Calculated properties

hafnium(IV) silicate (HfSiO4) (#141), oxygen–silicon divacancy, in its lowest form at each charge by hybrid DFT (HSE06) (remark: not checked against measurements) -> Ω_rel for q = -3 with E_F at the valence-band maximum 8.7 Å³, defect relaxation volume in charge state -3 at E_F = E_CBM -3.2 Å³
InGaZnO4 (amorphous), H atom (of a hydroxyl; nearest O at 0.973 and 2.25 Å; its O has Zn at 1.93 Å (which has 4 O), In at 2.25 Å (5 O), In at 2.33 Å (4 O)) at interstitial H (charge -1; as a hydroxyl; nearest metals Zn at 2.4 Å, Ga at 2.6 Å, In at 2.6 Å, In at 2.9 Å and Zn at 3.2 Å) by HSE06 on r2SCAN geometries (remark: such values missed their lab check, which had only other elements; a learned potential made the glass; it may ionize in a larger cell; metals trap two of the electrons, and in HSE06 such forms are almost never as stable as charge +1; includes a lasting rearrangement of the glass) -> ²H quadrupolar coupling constant (C_Q) 0.277 MHz, EFG asymmetry parameter η 0.04
β-trisilicon tetranitride, pair made of a substitutional boron impurity at the silicon site and a substitutional carbon impurity at the nitrogen site, charge -1, spin 1/2, on the N site with 3 Si at a mean 1.73 Å, about Cs symmetry by r2SCAN on HSE06 geometries -> total net spin on boron atoms -0.01 electrons, total net spin on carbon atoms 0.74 electrons, total net spin on nitrogen atoms 0.21 electrons, total net spin on silicon atoms 0.06 electrons
pseudomorphic Ru film on Ag(110), 2 monolayers by r2SCAN+rVV10 (remark: the program warned about an electronic state) -> surface work function 4.86 eV, shortest distance between the first layer and substrate Ag atoms 2.98 Å, net atomic charge from Bader analysis, per first-layer atom -0.02 e, abs(m_s) per atom in the topmost layer, Hirshfeld partitioning 0.92 Bohr magnetons, first moment of the top layer's d-projected DOS relative to E_F -1.29 eV
(101)-oriented alpha-cristobalite SiO2 with 4.9 Q3 Si-OH surface sites per nm², band of the Si-O stretch of O bonded to Hf and Si (mixed with the motion of the slab's own bonds; one mode per cell) at the reacting site after the step O-H* + Hf(MeCp)2Me(OMe) → O-Hf(MeCp)2(OMe)* + CH4, 1.6 nm² cell by r2SCAN+rVV10 (remark: not checked against measurements; the product may have lower forms) -> IR intensity per cell from the dynamic dipole normal to the surface 210 km/mol
Si-N bond scission by aqueous NH3 in Si(OH)3-NHSiH3 (a model cluster for Si3N4), 3 further explicit waters, etchant at 1 mol/L, associative path by PBE0-D3(BJ)/SMD//B3LYP-D4 (remark: this method missed its lab check) -> free energy of the pre-reaction complex with respect to the isolated reactants at 25 °C 6.9 kJ/mol, free energy of TS1 (Si–O formation with H transfer) relative to the isolated reactants at 25 °C 58.6 kJ/mol, ΔG of the first intermediate (adduct) vs. separated reactants at 25 °C 53.3 kJ/mol, Gibbs free energy change from the isolated reactants to the second transition state (hydrogen transfer) at 25 °C 58.6 kJ/mol, Gibbs free energy change from the separated reactants to the second intermediate, an adduct, at 25 °C 33.6 kJ/mol, Gibbs energy of the third activated complex (Si-N bond forming) minus the summed Gibbs energies of the individual reactants at 25 °C 89.7 kJ/mol
bare Ru(0001) surface, tetraisopropoxohafnium adsorbed on a full inhibitor layer of (dimethylamino)trimethylsilane (bound by SiMe3(NMe2) → SiC5H14N* + ½ H2; 1.9 per nm²), less one molecule per cell,, 1.57 nm² cell by transition-state theory on r2SCAN+rVV10 (remark: not checked against measurements; with estimated vibrations) -> Arrhenius E_a for molecular desorption at 250 °C 2.40 eV, log10 of the prefactor of molecular desorption in s⁻¹ at 250 °C 21.6, log10 of the molecular desorption rate constant in s⁻¹ at 150 °C -7.0, log10 of the molecular desorption rate constant in s⁻¹ at 250 °C -1.5, log10 of the molecular desorption rate constant in s⁻¹ at 350 °C 2.2
Si–N bond cleavage by F⁻ in the silicon nitride cluster model Si(NH2)F2-NHSiH3 in aqueous solution, 3 further explicit waters, etchant at 1 mol/L, associative path by ωB97M-V/SMD//B3LYP-D4 (remark: this method missed its lab check; ωB97M-V's Si-N barriers are far below those from measured etch rates) -> electronic part (gas phase) of the Gibbs activation barrier at 25 °C 84.7 kJ/mol, continuum solvation contribution to the Gibbs energy of activation at 25 °C -19.4 kJ/mol, ZPE contribution to ΔG‡ at 25 °C -3.1 kJ/mol, finite-temperature enthalpy correction to the Gibbs free energy barrier (without ZPVE) at 25 °C -1.0 kJ/mol, -TΔS term in the Gibbs free energy barrier at 25 °C 0.7 kJ/mol
amorphous In-Ga-Zn oxide (In:Ga:Zn = 1:1:2), O vacancy holding one H (charge 0; as H on metal; the missing O was bonded to 1 In, 1 Ga and 2 Zn; nearest metals Ga at 1.8 Å, Zn at 2.3 Å, In at 2.5 Å, Zn at 2.5 Å and Ga at 3.4 Å) by hybrid DFT (HSE06) (remark: not checked against measurements; a learned potential made the glass) -> relative energy E_rel (zero at the mean of the two neighboring charge states, positive for a never-stable form) 0.90 eV
an O vacancy with added N near the interface of amorphous Al2O3 on amorphous InGaZn4O7, 1.9 Å into the amorphous Al2O3 from interface 1 by hybrid DFT (HSE06) (remark: one site in one model) -> net spin magnetic moment in charge state -1 0.00 Bohr magnetons, N–Al bond length, the shortest bond of the N atom, in charge state -1 1.807 Å, IAO partial charge on N (charge state -1) -1.16 e
rutile titanium(IV) oxide (#136), pair made of a substitutional aluminum impurity at the titanium site and an oxygen vacancy defect, charge 0, spin 1/2, about C1 symmetry, nucleus: Ti with 6 O at 1.91 to 2.01 Å, 3.54 Å from the atom with the most spin by DD-PBE0 on HSE06 geometries -> Voronoi spin population of the atom 0.027 electrons
amorphous InGaZnO_x (In/Ga/Zn molar ratio 4/1/1), In atom (bonded to 6 O; 2.53 Å from the defect) at interstitial H (charge +1; as a hydroxyl; nearest metals Ga at 2.5 Å, In at 2.5 Å, In at 2.5 Å, Zn at 2.7 Å and In at 3.3 Å) by HSE06 on r2SCAN geometries (remark: such values missed their lab check, which had only other elements; a learned potential made the glass) -> indium-115 quadrupolar coupling C_Q 222 MHz
bare W(100), one impact of a neutral 8 eV He atom, incident along the normal, on a line that passes 0.55 Å from W at the top and 1.49 Å from W 1.5 Å below the top, slab at 0 K, at the moment of the greatest force on the projectile by DFT (r2SCAN) (remark: not checked against measurements; one trajectory, not a mean) -> PE vs. resting slab + distant projectile 6.84 eV
gas-phase reaction BiH2(NMe2) → BiH3 + MeN=CH2 by CCSD(T)//PBE0-D3(BJ) (remark: not checked against measurements) -> ΔrH(298 K) 64.2 kJ/mol
one Rh adatom on free-standing graphene with a V2(H)4 divacancy, i.e. one H bonded to each of the 4 rim atoms, where it lands by r2SCAN+rVV10 (remark: this method missed its lab check) -> normal distance to the central plane of the 2D layer 1.50 Å
TiO2/SnO2 superlattice (rutile phase, (100) stacking), 1 and 3 cation planes in turn, stress-free, space group P2, the ideal rutile cell's axes by DFT (LDA) (remark: the same calculation in r2SCAN+rVV10 missed its lab check; undoped rutile TiO2 comes out much too soft) -> soft-mode wavenumber along a 239 cm^-1, soft-mode frequency along the b axis 231 cm^-1, soft-mode frequency ω_s in the c direction 113 cm^-1, ratio of the soft-mode dielectric strength to the ionic permittivity along a 0.65, relative weight of the soft mode in the phonon part of the permittivity (E ∥ b) 0.39, relative contribution of the soft mode to the lattice dielectric constant along c 0.11